{"formula": "OH adsorbed on hydroxylated α-Al2O3(0001), with 15.3 bridging OH per nm²", "case": "coverage 0.73 per nm², intact", "xc": "ωB97M-V//r2SCAN+rVV10", "remark": "not checked against measurements; at best metastable, as a reacted form is lower in r2SCAN+rVV10", "adsorption energy, negative when adsorption is favourable [eV]": -0.50}
{"formula": "cyclo[C(CH2CH3)CH2CH2CH2CH] adsorbed on Al/Ni-terminated NiAl(110)", "xc": "optB88-vdW//rev-vdW-DF2", "remark": "the same calculation in rev-vdW-DF2 missed its lab check on binding energies", "harmonic ΔG_ads at 200 °C, 10 Pa [eV]": 0.44, "harmonic ΔG_ads at 300 °C, 10 Pa [eV]": 0.69, "harmonic ΔG_ads at 400 °C, 10 Pa [eV]": 0.94}